Simulation summary

In the lab, NaNbO3 (orthorhombic, Pbcm) shows a density of 4.55 g/cm³. At the GGA-PBE level, NaNbO3 (Amm2) shows a density of 4.271 g cm⁻³, a mean nearest-neighbour distance of 2.016 Å, a lattice constant a of 3.934 Å, a b-axis length of 5.655 Å, a unit-cell edge length c of 5.729 Å and an average nearest-neighbor distance at the 12-coordinate Na site of 2.839 Å.
At the LDA level, C5Ge4Si5 (Cm) (ε = -3.6% along [100], all other strain components zero) shows a calculated VBM–CBM gap of 0.0 eV.
At the SCAN level, CaF2-type In2Pt shows an electronic DOS in a window of about ±0.2 eV centered on the Fermi energy of 0.354 states/eV per atom and a Fermi velocity averaged over the Fermi surface of 11.92 10⁵ m/s.
According to GGA-PBEsol, beta-NaS ((11-20) plane strained biaxially by -1.5%) has a lowest optical phonon frequency at Γ (imaginary shown as negative) of 68.38 cm^-1.
According to GGA-PBEsol, FeLa2O6Ti (P4/mmm) has an electronic DOS in a window of about ±0.2 eV centered on the Fermi energy of 0.310 states/eV per atom, a spin polarization around the Fermi energy of -41.20 % and a maximum local spin moment of 3.004 μB.
According to r2SCAN+rVV10, FeO3Sb (R3m) has a calculated VBM–CBM gap of 1.7 eV.
According to PBE+D4, CdSe4Zn3 (Amm2) has a V/N of 26 A^3/atom.
At the r2SCAN+D3(BJ) level, MoSe3TeW (P3m1) (ε_biax = -3.6% in the (0001) plane, all other strains zero) shows an electron band mass of 0.49 mₑ.
At the PBE+U level, As2O8SrV2 (R-3) shows a V/N of 13 A^3/atom.
At the r²SCAN level, GeSi (P3m1) shows a bulk elastic modulus of 86 GPa.
In experiments on ZnO (wurtzite, P63mc), the electron mass is 0.27 m_e. At the GGA-PBE level, ZnO (F-43m) shows an electron band mass of 0.13 mₑ.
According to vdW-DF-cx, a two-dimensional crystal of S6Sn2Zr has a calculated smallest direct gap of 1.294 eV.
At the LDA level, V2SSe2 (P-3m1) shows a net spin moment of 0.8 μ_B/atom.
According to LDA, AlMnPd2 (I4/mmm) (remark: not the ground state; doubtful: it includes the strain energy of another functional's geometry) has a formation energy from the elements of -0.5 eV per atom.
At the GGA-PBEsol level, Co3Ir4Ru (P2) (applied [001]–[010] shear of +2.25%) shows a mean nearest-neighbour distance of 2.586 Å, a min. Ir–1NN distance of 2.576 Å and a d_max from Ir to its first coordination shell of 2.684 Å.
At the HSE06 level, ScCu2GaO4 (P-3m1) (+1.6% uniaxial strain along [0001], other dimensions held) shows a calculated VBM–CBM gap of 2.4 eV.